Computed values

compound & space group & system & method & remark & formation energy [eV] \\
\hline
RbBi2 & Fd-3m & neutral Rb vacancy, 24-atom cell, Bi-rich & MACE-MPA-0 (machine-learned potential) & - & 0.38 \\
Sn$_7$Ge$_7$Si$_2$ & P3m1 & neutral missing Ge atom (site 7 of 7), 48-atom supercell, referenced to the pure elements & r2SCAN meta-GGA & doubtful & 1.69 \\